r2SCAN predicts that orthorhombic KTi2Ni3Bi3 (space group #44) has an enthalpy of formation of -0.2 eV per atom. HSE06 gives orthorhombic Rb2PbO3 (space group #36) an enthalpy of formation of -1.1 eV per atom.